DFT results

* (Sr, Ti)-codoped w-GaN with Sr on 25% and Ti on 25% of cation sites, zero stress, one Ga$_{24}$Sr$_{12}$Ti$_{12}$N$_{48}$ special quasirandom structure (SQS): PBEsol (remark: not checked against measurements) basal-plane static dielectric constant at fixed strain 13.92, c-axis static dielectric constant, strain-clamped 16.24